Q: What does rigid-ion Morse (force field) give for O6 Si1 Sn1 Zn2 (No. 146) (remark: without LO-TO splitting)?
A: The highest-frequency Γ mode without LO–TO splitting is 835 cm^-1.

Q: What does HSE06@PBE give for ordered Hf0.5Zr0.5O2 (No. 115) ((001) biaxial strain, ε = -1.5%)?
A: The computed band gap is 6.40 eV.

Q: What does DFT-PBE give for the Ru-Ni-Cu compound RuNiCu (No. 107)?
A: The density of states N(E) averaged over approximately E_F ± 0.2 eV is 1.190 states/eV per atom and the average Fermi velocity is 2.930 10⁵ m/s.

Task: estimate the r2SCAN+rVV10 result for Ge2Au2Te5 (P-3m1) (on the lattice of Ge2Ga2Te5) (remark: doubtful).
Answer: density of states N(E) averaged over approximately E_F ± 0.2 eV 0.481 states/eV per atom